- bare rutile TiO2(110), ordered monolayer of the alcohol C4H10O (R-OH → RO* + H*, R = butyl, H* on a surface anion), 2.61 molecules/nm², 1 per cell: rev-vdW-DF2 (remark: sensitive to the slab's thickness) number of tail bonds in the gauche conformation 0 per cell, number of adsorbate–surface bonds averaged over the molecules 1 per molecule, bond length between the molecule's anchoring O atom and the substrate Ti 1.82 Å